Computed values

## CaY2MgAu4 (space group R-3m)
r2SCAN results
Drude plasma frequency: 4.79 eV
root mean square (RMS) electron velocity on the Fermi surface: 6.10 ×10⁵ m/s
product of resistivity and mean free path: 14.2 ×10⁻¹⁶ Ω m²
lowest plasma frequency ω<sub>p</sub>: 4.69 eV
largest principal value of ω<sub>p</sub>: 4.98 eV
best-axis ρλ: 13.6 ×10⁻¹⁶ Ω m²